Simulation summary

Formula; Space group; System; Theory; Calculated maximum gap around the Fermi energy [eV]; Calculated energy of the lowest unoccupied state relative to the highest occupied state [eV]; net magnetic moment of the simulation cell (spin only) [Bohr magnetons]; Maximum atom-resolved spin moment [Bohr magnetons]
KNa2YCl6; R3; neutral Cl vacancy (site 1 of 2), supercell size: 30 atoms; HSE06; 4.535; 1.058; 1; 0.138